First-principles data

Calculations on P42/mnm GeO2(100) on P-31m PbSb2O6(10-11) with r2SCAN+rVV10 yield an interface separation energy of 0.66 J m⁻², a d_min (film–substrate) of 1.87 Å and an interface dipole potential of 0.39 eV.

Calculations on a crystalline Hf3W/a-Al2O3 gate stack, interfacial oxygen 4.5 nm⁻² with r²SCAN (remark: a learned potential made the glass) yield a Φ_m of the separated electrode of 3.616 eV and an unrelaxed interfacial separation energy per unit area of 3.050 J m⁻².

Calculations on tetragonal AlInP2(100) [zincblende (110)] covered by monoclinic ScAl3N4(010) [wurtzite (11-20)] with r2SCAN+rVV10 yield an interface separation energy of 1.37 J m⁻², a d_min (film–substrate) of 1.78 Å and an interface dipole potential of -1.73 eV.

Calculations on cubic Sc2O3(110) with a fcc Pt(110) overlayer with r2SCAN+rVV10 with HSE06 band edges (remark: this method failed a lab check: a barrier's change between two metals on one substrate) yield a Schottky barrier to the conduction band of 2.60 eV and a Schottky barrier to the valence band of 3.09 eV.